Computed values

| formula | symmetry | system | functional | result |
|---|---|---|---|---|
| (001)-oriented yttrium(III) selenide surface | #70 | 12.1 Å film | HISS | conduction band minimum below the vacuum level 3.17 eV |
| AgAlSiSe4 | #82 | - | LDA | average electron effective mass 0.19 m_0 |